DFT results

Task: estimate the CCSD(T)//ωB97X-D3(BJ) result for the gas-phase dissociative electron attachment e⁻ + Se(SMe)2 → Se(SMe) + SMe⁻ (remark: not checked against measurements).
Answer: thermodynamic energy threshold E_thr at 0 K 0.31 eV

Task: estimate the ωB97M-V//ωB97X-D3(BJ) result for the gas-phase dissociative ionization e⁻ + As(vinyl)3 → As(vinyl)2⁺ + C2H3 + 2 e⁻ (remark: not checked against measurements).
Answer: thermodynamic energy threshold E_thr at 0 K 10.20 eV

Task: estimate the B2GP-PLYP-D3(BJ)//ωB97X-D3(BJ) result for the gas-phase ion-pair formation e⁻ + InCpCl2 → InCl2⁻ + Cp⁺ + e⁻ (remark: not checked against measurements).
Answer: thermodynamic energy threshold E_thr at 0 K 7.15 eV

Task: estimate the B2GP-PLYP-D3(BJ)//ωB97X-D3(BJ) result for the gas-phase dissociative electron attachment e⁻ + Ru(OAc)3 → Ru(OAc)2 + OAc⁻ (remark: not checked against measurements).
Answer: thermodynamic energy threshold E_thr at 0 K 0.12 eV